Computed values

Q: What does HSE06 hybrid DFT give for a Si-centred dangling bond with mixed Si₂O back-bonding near SiO₂ on Si-strained Si₀.₇₅Ge₀.₂₅(001) (0.7 Å into the Si0.75Ge0.25 from interface 2, total charge -1, reaction: Si-H + H in a bond of the channel → bare Si + H2) (remark: one path at one site in one model; the bonds that change differ from those named; the products have a lower arrangement; this method missed its lab check)?
A: The energy of the final state relative to the neutral dangling bond alone, H2 in the gas and an electron at the conduction edge of Si0.75Ge0.25 is 0.81 eV.